First-principles data

Crystal & Space group & Functional & Result \\
\hline
Ge₂Mn₆Si₂Sn₂Y & P6/mmm & MACE-MPA-0 (machine-learned potential) & shear modulus (VRH average) 77.98 GPa; Young's modulus E in the Hill approximation 191.1 GPa; stiffness matrix element C11 199.4 GPa; stiffness matrix element C12 62.81 GPa; stiffness matrix element C13 58.44 GPa; stiffness matrix element C33 299.3 GPa \\
Hf₂N₈Sn₃Zr & C2/m & PET-OMat-S (machine-learned potential) & shear modulus (VRH average) 94.93 GPa; Young's modulus E in the Hill approximation 240.8 GPa; Γ-point frequency of the computational cell's topmost phonon branch 713.1 1/cm; E_mix (ref. Hf₃Sn₃N₈ and Zr₃Sn₃N₈, both R-3m) 0.482 meV per atom; isotropic Poisson ratio (VRH) 0.268; longitudinal wave velocity of the polycrystalline aggregate 6.121 km s⁻¹ \\